First-principles data

r2SCAN gives ScZr2Co3 [P4/mmm] a net spin moment of 0.4 μB/atom.
r²SCAN+rVV10 gives CeHCl2 [P63/mmc] an average net Bader charge per Ce atom of 1.97 e, an average net Bader charge per H atom of -0.58 e and an average net Bader charge per Cl atom of -0.70 e.
r2SCAN gives pyrochlore Ti2Dy2O7 an average net Bader charge per Dy atom of 2.23 e, an average net Bader charge per Ti atom of 2.39 e and an average net Bader charge per O atom of -1.32 e.
r²SCAN+rVV10 predicts that PuCaNa2Se4 [P2/m, No. 10] has a volume per atom of 26 Å^3/atom.